Computed values

DFT (r2SCAN) predicts that MgZr2Al in #123 has a unscreened plasma energy of free electrons of 3.77 eV, a least unscreened plasma energy over polarisations of 2.13 eV, a lowest plasmon of 15.39 eV, a plasmonic quality −ε1/ε2 at 633 nm of 0.06, a sunlight absorbed by an opaque piece of 43 % and a daylight through a 10 nm film of 23 %.
r²SCAN shifted to the HSE06 gap predicts that KBa3IrO6 in #167 has a refractive index at 589 nm (across c) of 1.81 and a refractive index at 589 nm (along c) of 1.66.
DFT (r2SCAN) gives CsCl-type LiHg an electrons per atom (filled shells, Hg 5d) of 10 and a band centre from the Fermi level (filled shells, Hg 5d) of -7.66 eV.
r²SCAN+rVV10 predicts that Y5Se5S2 in C2/m has a mean Bader charge (Y) of 1.93 e, a mean Bader charge (Se) of -1.38 e and a mean Bader charge (S) of -1.39 e.